DFT results

| crystal | symmetry | system | method | result |
|---|---|---|---|---|
| Ba2ZrSnO6 | P4/mmm | +0.5% uniaxial strain along [100] | r²SCAN | elastic strain energy 0.236 meV/atom; σ (uniaxial, tension positive) 1.299 GPa |
| Ba1 C1 Co1 O2 | P4/mmm | - | r²SCAN | density of states within about 0.2 eV of the Fermi energy 0.513 states/eV per atom; spin polarization around the Fermi energy -46.64 %; maximum local spin moment 1.405 Bohr magnetons |
| Al1 Ga2 Sb3 | I$\bar{4}$m2 | - | rSCAN | theoretical band gap 0.7 eV |
| HfZr2TaMo2 | Imm2 | - | PBEsol | formation energy from the elements 0.1 eV per atom |